compound	case	functional	remark	Si-Cl distance at the transition state (a bond that the reaction forms) [Å]	Si-H distance at the transition state (a bond that the reaction forms) [Å]	Cl-H distance at the transition state (a bond that the reaction breaks) [Å]	Si-Si distance at the transition state (a bond that the reaction breaks) [Å]	lower bound on the transition state's imaginary frequency [cm-1]
(2×1) Si(100) with one chlorine atom chemisorbed on each atom of the surface dimers	etch step (*Si)2(*SiCl)SiCl + HCl(g) → (*Si)2SiCl2 + *SiHCl (HCl breaking the Si-Si dimer bond; doped with As; As in place of a subsurface Si, two bonds from the site), 1.18 nm² cell	r2SCAN+rVV10	a state is metallic, and so sensitive to the k-mesh	3.09	1.75	1.80	2.95	734